Computed values

When ZrSi in Cmcm (off-stoichiometric, +0.2 at.% Zr) is calculated with RPBE + dilute-defect thermodynamics (remark: the same calculation in r2SCAN missed its lab check on diffusion in compounds; a lower path may exist), the effective activation energy for diffusion via Zr interstitials along the b axis at 300 °C (formation + migration) is 7.40 eV.